First-principles data

Al2Pd5Y (Fmmm, no. 69), point defect Sn(Al), 1 out of 8 by r2SCAN → substitution energy 1.50 eV
ZrBa2Li2S5 (C2/m, no. 12), point defect Zn(Li), 1 out of 6 by PBEsol → substitution energy 1.03 eV
Zn3HgSe3Te (P3m1, no. 156), point defect S(Te), 1 out of 4 by r2SCAN → substitution energy -0.76 eV
Ga3Sc4Ge (Pmm2, no. 25), point defect Sn(Ga) (site 1 of 3), 1 out of 12 by r2SCAN → substitution energy 0.09 eV